compound; space group; system; functional; remark; result; expt.
GeOsV6; Pm-3, cubic; -1.5% uniaxial strain along [110]; MACE-MPA-0 (machine-learned potential); -; "strain-induced change in total energy 2.227 meV atom⁻¹; uniaxial stress (tension positive) -3.596 GPa"; -
anatase-type SnO2; I41/amd; -; LDA; doubtful; calculated band gap Eg 1.70 eV; SnO2 (P42/mnm): band gap 3.7 eV (n-type)
SbTaBr8; P2/m; -; SevenNet-0+D3(BJ) (machine-learned potential); -; mean atomic volume 31.4 A^3/atom; -
As2GaIn2Sb; P3m1, trigonal; -; LDA; -; density of states within about 0.2 eV of the Fermi energy 0.070 states/eV per atom; -
Cs2AgInCl6 double perovskite; Fm-3m; -; PBE; -; calculated band gap Eg 1.05 eV; -
TaSe2; -; sheet, +2% biaxial strain in its plane; r2SCAN; -; "density of states within about 0.2 eV of the Fermi energy 0.806 states/eV per atom; strain-induced change in total energy 11.95 meV atom⁻¹; mean in-plane stress (σxx + σyy)/2 (negative in compression) 2.660 N/m"; -
gallium arsenide (GaAs); -; -1% biaxial strain in the (110) plane; PBEsol; -; "mass density 5.373 g/cm^3; mean nearest-neighbour (NN) spacing 2.434 Å; minimum distance from As to its nearest neighbors 2.434 Å; distance from As to its farthest first-shell neighbor 2.445 Å; out-of-plane strain normal to (110) 0.578 %"; unstrained GaAs (zincblende, F-43m): density 5.31 g/cm³ (300 K)
Au4Zr3; R-3, rhombohedral; -; r2SCAN; -; "mass density 12.86 g/cm^3; mean nearest-neighbour (NN) spacing 2.797 Å; lattice parameter along the a axis 12.86 Å; length of lattice vector c 5.746 Å; Zr-site bond length averaged over the 10 nearest neighbours 2.985 Å"; -
Ga3MnY8; P6_3mc, hexagonal; -; PBE; -; "lattice parameter along the a axis 10.11 Å; length of lattice vector c 6.945 Å"; -
SiC; Imm2; -; AM05; -; density of states within about 0.2 eV of the Fermi energy 0.126 states/eV per atom; -
CsCl-type potassium iodide; -; +2.4% biaxial strain in the (110) plane, other dimensions held; PBEsol; -; "mean nearest-neighbour (NN) spacing 3.694 Å; minimum distance from I to its nearest neighbors 3.694 Å; distance from I to its farthest first-shell neighbor 3.752 Å"; -
ordered Sc0.75Al0.25N; P4/mmm, tetragonal; -; PBE; -; bulk elastic modulus 202 GPa; -